First-principles data

| Formula | Space group | System | Method | Lowest optical phonon at the zone centre (negative if imaginary) [cm⁻¹] |
|---|---|---|---|---|
| Hf4ZnGaN2 | P-6m2, No. 187 | - | SevenNet-0 (machine-learned potential) | 38.91 |
| RbBiOTe | R3m, No. 160 | - | DFT (PBEsol) | 26.97 |
| Cd2InPN4 | Pmn21, No. 31 | - | PET-OMat-S (machine-learned potential) | 70.29 |
| Cu3AsS4 | Pmn21, No. 31 | (100) in-plane biaxial strain of +0.5% | DFT (r2SCAN) | 63.36 |